Computed values

r2SCAN+U predicts that tetragonal MnRhTaO6 (P42nm, tetragonal) has a distance to the next valence band of its spin of 0.00 eV.